First-principles data

When the 237Np Mössbauer spectrum of Sr2AgNpO6 [C2/m] is calculated with r2SCAN, the δ(Np) relative to NpAl2 is -61 mm/s.

When the 237Np Mössbauer resonance in triclinic Np2O3Cl4 [P-1] is calculated with r2SCAN+rVV10, the δ(Np) relative to NpAl2 is -30 mm/s.

When the 237Np Mössbauer resonance in orthorhombic Pb2MnNpS5 [Cmc2_1] is calculated with r2SCAN, the δ(Np) relative to NpAl2 is -3 mm/s.

When the 237Np Mössbauer spectrum of Pb2CdNpO6 [P21/c] is calculated with r2SCAN, the δ(Np) relative to NpAl2 is -60 mm/s.

We ran r2SCAN on the 237Np Mössbauer spectrum of Zn2NpO2(PO4)2 [C2/m] and found that its δ(Np) relative to NpAl2 is -56 mm/s.

When the 237Np Mössbauer resonance in monoclinic RbCa2NpBr8 [P2/m] is calculated with r2SCAN, the δ(Np) relative to NpAl2 is 31 mm/s.

We ran r2SCAN on the 237Np Mössbauer resonance in monoclinic RbK2NpBr6 [P2_1/c] and found that its δ(Np) relative to NpAl2 is 29 mm/s.

When the 237Np Mössbauer resonance in orthorhombic NpIBr3 [Pmma] is calculated with r2SCAN+rVV10, the δ(Np) relative to NpAl2 is 2 mm/s.

When the 237Np Mössbauer spectrum of Cs2Np2VSe6 [C2/m] is calculated with r2SCAN+rVV10, the δ(Np) relative to NpAl2 is 1 mm/s.

When the 237Np Mössbauer resonance in triclinic KNp2Cl8 [P-1] is calculated with r2SCAN, the δ(Np) relative to NpAl2 is 15 mm/s.

When the 237Np Mössbauer spectrum of K3Bi2NpS6 [C2/m] is calculated with r2SCAN+rVV10, the δ(Np) relative to NpAl2 is 22 mm/s.

When the 237Np Mössbauer resonance in triclinic Ag2PbNpI8 [P-1] is calculated with r2SCAN, the δ(Np) relative to NpAl2 is 4 mm/s.

We ran r2SCAN on the 237Np Mössbauer resonance in cubic Ba2CrNpO6 [Fm-3m] and found that its δ(Np) relative to NpAl2 is -38 mm/s.

When the 237Np Mössbauer resonance in monoclinic Ca2YNpN4 [P2/m] is calculated with r2SCAN, the δ(Np) relative to NpAl2 is -30 mm/s.

When the 237Np Mössbauer resonance in triclinic NpI5 [P-1] is calculated with r2SCAN+rVV10, the δ(Np) relative to NpAl2 is 2 mm/s.

We ran r2SCAN on the 237Np Mössbauer resonance in monoclinic CuCd2NpO6 [C2/m] and found that its δ(Np) relative to NpAl2 is -59 mm/s.

When the 237Np Mössbauer spectrum of BaNpO3 [Pnma] is calculated with r2SCAN, the δ(Np) relative to NpAl2 is -9 mm/s.

When the 237Np Mössbauer resonance in monoclinic KTl2NpBr6 [P2_1/c] is calculated with r2SCAN, the δ(Np) relative to NpAl2 is 29 mm/s.

When the 237Np Mössbauer resonance in monoclinic Na3NpO4(O2) [P2_1/c] is calculated with r2SCAN, the δ(Np) relative to NpAl2 is -78 mm/s, the electric quadrupole interaction parameter eQV_zz for neptunium is 129.37 mm/s, the electric field gradient Vzz at Np is 66.1 ×10²¹ V/m² and the quadrupole asymmetry parameter for neptunium is 0.98.

When the 237Np Mössbauer spectrum of K3NpV2S6 [C2/m] is calculated with r2SCAN, the δ(Np) relative to NpAl2 is -1 mm/s.

When the 237Np Mössbauer resonance in orthorhombic AgBiNpS4 [Imma] is calculated with r2SCAN+rVV10, the δ(Np) relative to NpAl2 is -4 mm/s.

When the 237Np Mössbauer resonance in monoclinic Na3CeNp2N6 [C2/m] is calculated with r2SCAN, the δ(Np) relative to NpAl2 is -36 mm/s.

We ran r2SCAN+rVV10 on the 237Np Mössbauer spectrum of Tl3Bi2NpSe6 [C2/m] and found that its δ(Np) relative to NpAl2 is 21 mm/s.

When the 237Np Mössbauer spectrum of KAgNpS3 [Cmcm] is calculated with r2SCAN, the δ(Np) relative to NpAl2 is 2 mm/s.

When the 237Np Mössbauer spectrum of YCd2NpO6 [R3] is calculated with r2SCAN, the δ(Np) relative to NpAl2 is -38 mm/s.

When the 237Np Mössbauer resonance in orthorhombic LuNpO3 [Pnma] is calculated with r2SCAN, the δ(Np) relative to NpAl2 is 27 mm/s.

When the 237Np Mössbauer resonance in trigonal CsNaNpCl6 [P-31c] is calculated with r2SCAN, the δ(Np) relative to NpAl2 is -5 mm/s.

We ran r2SCAN+rVV10 on the 237Np Mössbauer spectrum of Cs3Rb2NpS6 [C2/m] and found that its δ(Np) relative to NpAl2 is -48 mm/s.

When the 237Np Mössbauer spectrum of BaNp(PO4)2 [C2/c] is calculated with r2SCAN, the δ(Np) relative to NpAl2 is -4 mm/s.

We ran r2SCAN+rVV10 on the 237Np Mössbauer resonance in monoclinic Rb2Sr2NpS6 [C2/m] and found that its δ(Np) relative to NpAl2 is -35 mm/s.

We ran r2SCAN on the 237Np Mössbauer resonance in monoclinic KCoNpS3 [P2_1/m] and found that its δ(Np) relative to NpAl2 is 5 mm/s.

We ran r2SCAN on the 237Np Mössbauer spectrum of Ce2NpHfN6 [P21/c] and found that its δ(Np) relative to NpAl2 is -57 mm/s.